DFT results

3R delafossite YCuO<sub>2</sub>, uniaxially strained by +1% along [11-20]
functional: optB88-vdW
E<sub>strained</sub> − E<sub>unstrained</sub>: 0.612 meV/atom
applied uniaxial stress (σ > 0 for tension): 1.435 GPa

CsCl2 in I4/mmm, -1.5% uniaxial strain along [100]
functional: MACE-MPA-0 (machine-learned potential)
E<sub>strained</sub> − E<sub>unstrained</sub>: 0.387 meV/atom
applied uniaxial stress (σ > 0 for tension): -0.168 GPa

Al3P2As in P3m1, +1.5% uniaxial strain along [1-100]
functional: DFT-PBEsol
E<sub>strained</sub> − E<sub>unstrained</sub>: 1.682 meV/atom
applied uniaxial stress (σ > 0 for tension): 1.751 GPa

tungstenite (WS<sub>2</sub>) in P6<sub>3</sub>/mmc, uniaxially strained by -1% along [1-100]
functional: MACE-MPA-0+D3(BJ) (machine-learned potential)
E<sub>strained</sub> − E<sub>unstrained</sub>: 1.434 meV/atom
applied uniaxial stress (σ > 0 for tension): -2.581 GPa

TiPtS<sub>3</sub>Se in P3m1, under biaxial strain of +1.6% in the (0001) plane, other dimensions fixed
functional: r2SCAN+D3(BJ)
E<sub>strained</sub> − E<sub>unstrained</sub>: 6.040 meV/atom
direction-averaged in-plane stress σ<sub>ip</sub> (positive for tension): 2.978 GPa

zinc-blende HgSe, biaxially strained by -2% in the (111) plane
functional: Stillinger-Weber (force field)
E<sub>strained</sub> − E<sub>unstrained</sub>: 6.213 meV/atom
direction-averaged in-plane stress σ<sub>ip</sub> (positive for tension): -1.797 GPa

Ag5BrI4 in I4/mmm, -1% biaxial strain in the (110) plane
functional: DFT (r2SCAN)
E<sub>strained</sub> − E<sub>unstrained</sub>: 1.078 meV/atom
direction-averaged in-plane stress σ<sub>ip</sub> (positive for tension): -0.638 GPa

Sc<sub>2</sub>ZrPdPt<sub>2</sub> in C2/c, biaxially strained by +1% in the (001) plane
functional: SevenNet-0 (machine-learned potential)
E<sub>strained</sub> − E<sub>unstrained</sub>: 1.724 meV/atom
direction-averaged in-plane stress σ<sub>ip</sub> (positive for tension): 1.413 GPa

hexagonal BaBr2 in P-62m, +3% uniaxial strain along [1-100], other dimensions held
functional: TM
E<sub>strained</sub> − E<sub>unstrained</sub>: 4.449 meV/atom
applied uniaxial stress (σ > 0 for tension): 1.437 GPa

ordered CaMgAu<sub>2</sub>Al<sub>0.5</sub>Ga<sub>0.5</sub> in C222, biaxially strained by -4.5% in the (010) plane
functional: DFT-PBEsol
E<sub>strained</sub> − E<sub>unstrained</sub>: 24.86 meV/atom
direction-averaged in-plane stress σ<sub>ip</sub> (positive for tension): -4.439 GPa

ordered In<sub>0.25</sub>Ga<sub>0.75</sub>P<sub>0.75</sub>Sb<sub>0.25</sub> in R3m, biaxially strained by +1% in the (0001) plane
functional: GAM
E<sub>strained</sub> − E<sub>unstrained</sub>: 1.842 meV/atom
direction-averaged in-plane stress σ<sub>ip</sub> (positive for tension): 1.308 GPa

SrCu<sub>2</sub>O<sub>2</sub> in I4<sub>1</sub>/amd, uniaxially strained by -2% along [001]
functional: rigid-ion Morse (force field)
remark: doubtful: it relaxed to a cell whose proportions differ from the given one's by over 8%
E<sub>strained</sub> − E<sub>unstrained</sub>: 2.917 meV/atom
applied uniaxial stress (σ > 0 for tension): -3.450 GPa

Zr3SeS5 in R3, -0.5% biaxial strain in the (0001) plane
functional: PET-OMAD-S+D3(BJ) (machine-learned potential)
E<sub>strained</sub> − E<sub>unstrained</sub>: 0.482 meV/atom
direction-averaged in-plane stress σ<sub>ip</sub> (positive for tension): -0.757 GPa

ordered Cd<sub>0.6</sub>Zn<sub>0.4</sub>Se<sub>0.4</sub>Te<sub>0.6</sub> in R3m, biaxially strained by +1.5% in the (0001) plane
functional: r2SCAN+D3(BJ)
E<sub>strained</sub> − E<sub>unstrained</sub>: 3.663 meV/atom
direction-averaged in-plane stress σ<sub>ip</sub> (positive for tension): 1.307 GPa

ordered Cs<sub>0.25</sub>Rb<sub>0.25</sub>Li<sub>0.5</sub>I in Imm2, biaxially strained by -2% in the (100) plane
functional: MACE-MPA-0 (machine-learned potential)
E<sub>strained</sub> − E<sub>unstrained</sub>: 2.116 meV/atom
direction-averaged in-plane stress σ<sub>ip</sub> (positive for tension): -0.405 GPa

Rh<sub>2</sub>PtCu<sub>3</sub> in Amm2, [100], [010] shear strain component = +2.25%
functional: PET-MAD-S 1.6 (machine-learned potential)
E<sub>strained</sub> − E<sub>unstrained</sub>: 2.209 meV/atom
shear component of the stress tensor: 2.434 GPa